Calculated properties

At the HSE06 on r²SCAN geometries level, an O atom (neighbours Zn at 1.90 Å (which has 4 O), Zn at 1.95 Å (4 O), Zn at 1.97 Å (4 O), Zn at 2.10 Å (4 O); 3.32 Å from the defect) at an O vacancy holding one H (charge 0; as H on metal; the missing O was bonded to 4 Zn; nearest metals Zn at 1.5 Å, Zn at 2.3 Å, Zn at 2.9 Å, Zn at 3.1 Å and Zn at 3.2 Å) in non-crystalline In–Ga–Zn oxide with [In]:[Ga]:[Zn] = 1:1:4 (remark: a learned potential made the glass; it may ionize in a larger cell; this form is never the stable one in HSE06) shows a net s spin on the atom (in its PAW sphere) of 0.006 electrons and a net p spin on the atom (in its PAW sphere) of 0.029 electrons.
At the r²SCAN+rVV10 with HSE06 band edges level, interstitial C in 2H-MoS2 (P63/mmc) (with the pure elements as reservoirs) (remark: a lower state may be missing; not checked against measurements) shows a formation energy with Fermi level in mid gap of 3.69 eV and a most stable charge with Fermi level in mid gap of -1 e.
At the HSE06 + Boltzmann transport with a constant mean free path level, Ca6 Cu2 Sn7 (C2/m) (r2SCAN structure, axes b < c < a) (remark: the same calculation in r2SCAN missed its lab check; so anisotropic that a polycrystal's value can lie far from the mean; numerically unsure, as it hardly conducts in one direction) shows an apparent carrier density from the size of the mean Hall coefficient at 295 K of 0.542 ×10²² cm⁻³.
According to ωB97M-V//r²SCAN+rVV10, the reaction Hf(CO)* + CO(g) → Hf(CO)2* at a top Hf atom (originally bonded to 5 F and 1 O) on amorphous HfO₂ (6.7 F nm⁻²) (1.19 nm² cell) (remark: not checked against measurements; a state may be metastable; one patch of a glass that a learned potential made; the surface is metastable, as it has a lower form) has a reaction energy of the ligand's uptake of 0.27 eV.